Simulation summary

[HSE06 hybrid DFT] Sn2MgCa2BaO8 (P-3, no. 147): mean electron mass = 0.39 electron masses
[LDA (VWN)] SrBaSO (I-4m2, no. 119): mean electron mass = 0.47 electron masses
[r2SCAN meta-GGA] Ga4Se3STe2 (Cm): mean electron mass = 0.38 electron masses
[r2SCAN+SOC] PdRb2F3Cl (Amm2, no. 38) (remark: doubtful): mean electron mass = 2.23 electron masses